Simulation summary

1L WSi2N4 on an Ir(100) electrode was studied in r2SCAN+rVV10 with HSE06 band edges (remark: this method failed a lab check: a barrier's change between two contacts, against spectra), where its Schottky barrier height for electrons equals 1.87 eV and its Schottky barrier height for holes equals 0.825 eV.